formula & space group & functional & density of electronic states at ε$_{F}$ [per eV per atom] \\
\hline
HfMoAg & P4/nmm & DFT (r2SCAN) & 0.44 \\
orthorhombic CrCo$_{6}$Al$_{5}$ & Cmmm & DFT (r2SCAN) & 0.47 \\
Mo2Zn9Al3 & P-3m1 & DFT (r2SCAN) & 0.26 \\
hexagonal Nb$_{5}$Al$_{3}$B & P6$_{3}$/mcm & DFT (r2SCAN) & 0.40 \\
hexagonal Sr$_{2}$Ni$_{12}$Ge$_{7}$ & P$\bar{6}$ & DFT (r2SCAN) & 0.63 \\
tetragonal BaAg$_{2}$BS$_{4}$ & I$\bar{4}$2m & DFT (r2SCAN) & 0.46 \\
Ca2Pd2Sn & Immm & DFT (r2SCAN) & 0.46 \\
tetragonal CoPt$_{4}$ & I4/m & DFT (r2SCAN) & 0.89 \\
tetragonal Ga$_{2}$GePo & I$\bar{4}$2d & r²SCAN+rVV10 & 0.001 \\
tetragonal Ca$_{2}$Ni$_{3}$GaGe$_{4}$ & P$\bar{4}$m2 & DFT (r2SCAN) & 0.40 \\
Ti3Cu2Zn & P2/m & DFT (r2SCAN) & 0.55 \\
cubic CaCu$_{3}$Ni$_{4}$O$_{12}$ & Im$\bar{3}$ & r²SCAN+U & 0.19 \\
orthorhombic Sr$_{2}$Rh$_{5}$Si$_{4}$ & Fmmm & DFT (r2SCAN) & 0.47 \\
SrNiPtSi2 & I-4m2 & DFT (r2SCAN) & 0.55 \\
rhombohedral Y$_{2}$NiRu$_{3}$ & R$\bar{3}$m & DFT (r2SCAN) & 0.49 \\
tetragonal Ca$_{2}$Ir$_{3}$ZnAl$_{4}$ & P$\bar{4}$m2 & DFT (r2SCAN) & 0.45 \\